Q: What does SCAN give for C₄MoSiV₂ (P3m1) (-1.5% (0001) biaxial strain)?
A: The mean density of states in a window of roughly ±0.2 eV centred on EF is 0.433 states/eV per atom, the E_strain is 5.727 meV/atom and the average in-plane normal stress (+ tensile, − compressive) is -5.513 GPa.

Q: What does TASK give for LaO2 (I41/amd)?
A: The mean density of states in a window of roughly ±0.2 eV centred on EF is 1.351 states/eV per atom.

Task: estimate the hybrid DFT (HSE06) result for Au₃GaLa₂ (Pmm2) (cell parameters taken from Sr₂Au₃Ga).
Answer: mean density of states in a window of roughly ±0.2 eV centred on EF 0.599 states/eV per atom

Q: What does PBEsol+D3(BJ) give for AgGa₃ (P4/mmm)?
A: The mean density of states in a window of roughly ±0.2 eV centred on EF is 0.332 states/eV per atom.

Task: estimate the WC result for MgRh₃Zr₂ (P4/mmm).
Answer: mean density of states in a window of roughly ±0.2 eV centred on EF 0.606 states/eV per atom

Task: estimate the HSEsol result for AlGaZn₃ (P6₃mc) (remark: doubtful: the k-mesh, or the interpolation on it, may be too coarse).
Answer: mean density of states in a window of roughly ±0.2 eV centred on EF 0.254 states/eV per atom

Q: What does OFR2 give for AuLaPd₂ (R3m) (cell parameters taken from LaAuCu₂)?
A: The mean density of states in a window of roughly ±0.2 eV centred on EF is 0.593 states/eV per atom and the mean Fermi speed is 3.673 10⁵ m/s.

Task: estimate the hybrid DFT (HSE06) result for LaSi₂Y (Amm2) (cell parameters taken from CaLaSi₂).
Answer: mean density of states in a window of roughly ±0.2 eV centred on EF 0.555 states/eV per atom and mean Fermi speed 3.719 10⁵ m/s

Q: What does HSE12s give for Ca2Cu2Ge2C (C2/m)?
A: The mean density of states in a window of roughly ±0.2 eV centred on EF is 0.387 states/eV per atom.

Q: What does vdW-DF3-opt1 give for AuCu (Pmmn)?
A: The mean density of states in a window of roughly ±0.2 eV centred on EF is 0.275 states/eV per atom and the mean Fermi speed is 9.705 10⁵ m/s.

Task: estimate the DFT (PBEsol) result for BaIrNiCu (R3m) (+1.6% biaxial strain in the (0001) plane, other dimensions held).
Answer: mean density of states in a window of roughly ±0.2 eV centred on EF 0.804 states/eV per atom, mean Fermi speed 2.135 10⁵ m/s, E_strain 9.932 meV/atom and average in-plane normal stress (+ tensile, − compressive) 4.694 GPa

Q: What does DFT (r2SCAN) give for MoO₆Ta₃ (R3)?
A: The mean density of states in a window of roughly ±0.2 eV centred on EF is 0.537 states/eV per atom.

Q: What does SOGGA11 give for SScZr (P4/nmm)?
A: The mean density of states in a window of roughly ±0.2 eV centred on EF is 0.565 states/eV per atom.

Q: What does hybrid DFT (HSE06) give for AuHfSn (F4̄3m)?
A: The mean density of states in a window of roughly ±0.2 eV centred on EF is 0.536 states/eV per atom, the mean Fermi speed is 5.653 10⁵ m/s, the G_VRH is 30.31 GPa, the E_Hill is 83.94 GPa, the C11 is 153.1 GPa and the C12 is 105.3 GPa.

Q: What does HSE12s give for Ta3WSi2 (Fmm2)?
A: The mean density of states in a window of roughly ±0.2 eV centred on EF is 0.526 states/eV per atom.

Task: estimate the hybrid DFT (HSE06) result for BMoW (Cmcm) (cell parameters taken from NbWB).
Answer: mean density of states in a window of roughly ±0.2 eV centred on EF 0.324 states/eV per atom

Task: estimate the DFT (PBEsol) result for Cu₂GeSiSr₂ (P6̄m2).
Answer: mean density of states in a window of roughly ±0.2 eV centred on EF 0.752 states/eV per atom, G_VRH 29.69 GPa, E_Hill 76.72 GPa, C11 113.5 GPa, C12 65.40 GPa and C13 30.11 GPa

Task: estimate the mBEEF result for AuCu₃ (P6₃/mmc) (cell parameters taken from PdCu₃).
Answer: mean density of states in a window of roughly ±0.2 eV centred on EF 0.302 states/eV per atom

Task: estimate the HSE06+D3(BJ) result for ZrTiTe4 (C2/m) (+1.2% uniaxial strain along [100]).
Answer: mean density of states in a window of roughly ±0.2 eV centred on EF 0.224 states/eV per atom

Q: What does MS-B86bl give for CaCuLaPd (Amm2)?
A: The mean density of states in a window of roughly ±0.2 eV centred on EF is 0.679 states/eV per atom and the mean Fermi speed is 3.913 10⁵ m/s.

Q: What does hybrid DFT (HSE06) give for Ca₂GaPdRh (Imm2)?
A: The mean density of states in a window of roughly ±0.2 eV centred on EF is 0.339 states/eV per atom, the G_VRH is 30.19 GPa, the E_Hill is 79.06 GPa, the ν (Hill average) is 0.309, the longitudinal wave speed cL in a polycrystal is 4.411 km/s and the aggregate shear-wave velocity VS is 2.318 km/s.

Q: What does DFT (r2SCAN) give for PtRuW₂ (I4/mmm)?
A: The mean density of states in a window of roughly ±0.2 eV centred on EF is 0.421 states/eV per atom, the mean Fermi speed is 7.186 10⁵ m/s, the Drude plasma energy ħω_p averaged over directions is 6.500 eV, the intraband plasma energy for polarisation parallel to the basal plane is 6.785 eV, the unscreened plasma frequency along c is 5.889 eV and the direction-averaged ρλ is 9.393 10⁻¹⁶ Ω m².

Q: What does r²SCAN+rVV10 give for Pt2Se3Te (P3m1) (at 0.5 GPa)?
A: The mean density of states in a window of roughly ±0.2 eV centred on EF is 0.266 states/eV per atom.

Q: What does DFT (r2SCAN) give for Au₃Ca₂Ga (Cm)?
A: The mean density of states in a window of roughly ±0.2 eV centred on EF is 0.516 states/eV per atom, the Drude plasma energy ħω_p averaged over directions is 4.244 eV and the direction-averaged ρλ is 16.28 10⁻¹⁶ Ω m².

Task: estimate the DFT (r2SCAN) result for CrRh₃ (Pm3̄m).
Answer: mean density of states in a window of roughly ±0.2 eV centred on EF 1.008 states/eV per atom, mean Fermi speed 4.821 10⁵ m/s, DOS spin polarization near EF 22.72 % and max. atomic spin moment ms 2.866 μB

Q: What does DFT (PBEsol) give for CuTiV₂ (F4̄3m)?
A: The mean density of states in a window of roughly ±0.2 eV centred on EF is 1.110 states/eV per atom, the mean Fermi speed is 2.357 10⁵ m/s, the G_VRH is 53.36 GPa, the E_Hill is 144.9 GPa, the C11 is 222.0 GPa and the C12 is 144.4 GPa.

Task: estimate the hybrid DFT (HSE06) result for CrV (Pm3̄m).
Answer: mean density of states in a window of roughly ±0.2 eV centred on EF 0.678 states/eV per atom and mean Fermi speed 6.820 10⁵ m/s

Q: What does r²SCAN+SOC give for Ag₃BiS₄ (I4̄2m)?
A: The mean density of states in a window of roughly ±0.2 eV centred on EF is 0.403 states/eV per atom.

Task: estimate the r²SCAN-L result for Al₄AsGaN₄ (Imm2).
Answer: mean density of states in a window of roughly ±0.2 eV centred on EF 0.106 states/eV per atom

Task: estimate the hybrid DFT (HSE06) result for Si₂Ta₂VZr (Cm).
Answer: mean density of states in a window of roughly ±0.2 eV centred on EF 0.546 states/eV per atom

Task: estimate the r²SCAN+SOC result for AsGaGe (R3̄m) (cell parameters taken from GaGeSb).
Answer: mean density of states in a window of roughly ±0.2 eV centred on EF 0.035 states/eV per atom

Task: estimate the DFT (PBEsol) result for Ni₃Sn₄ (C2/m).
Answer: mean density of states in a window of roughly ±0.2 eV centred on EF 0.414 states/eV per atom